First-principles data

HSE06 gives a neutral O vacancy (site 2 of 3) in RhPO5 in C2/c (28-atom cell, from the pure elements) (remark: doubtful: it includes the strain energy of another functional's geometry) an E_form of 0.30 eV.
optB88-vdW predicts that a neutral Ga-on-In antisite (site 1 of 5) in In5Ga3Te4Se4 in Cm (48-atom cell, from the pure elements) (remark: doubtful: it includes the strain energy of another functional's geometry) has an E_form of 0.03 eV.
r²SCAN gives a neutral vacant nitrogen site (Va_N) (site 2 of 4) in Ti3V2CN4 in I4mm (50 atoms per supercell, pure elements as reference) an E_form of 2.63 eV.
MACE-MPA-0 (machine-learned potential) gives neutral lanthanum on the cobalt site (La_Co) in LaRuCoB2 in I-4m2 (25 atoms per supercell, pure elements as reference) an E_form of 4.40 eV.
GGA-PBEsol predicts that a neutral vacant germanium site (Va_Ge) in Ag2SnGeBr6 in R3 (40 atoms per supercell, pure elements as reference) has an E_form of 1.35 eV.
GGA-PBEsol gives neutral lead on the silicon site (Pb_Si) (site 4 of 5) in PbSi5Ge6 in P3m1 (36 atoms per supercell, pure elements as reference) (remark: doubtful: the cell's symmetry or starting geometry may have kept it from a lower structure) an E_form of 0.82 eV.
BEEF-vdW gives a neutral Au vacancy in CaAuBi2 in P4/nmm (32-atom cell, from the pure elements) (remark: doubtful: it includes the strain energy of another functional's geometry) an E_form of 0.37 eV.
vdW-DF-C09 gives a neutral Sc-on-Ga antisite in ScGaO3 in P63/mmc (30-atom cell, from the pure elements) (remark: doubtful: it includes the strain energy of another functional's geometry) an E_form of -5.01 eV.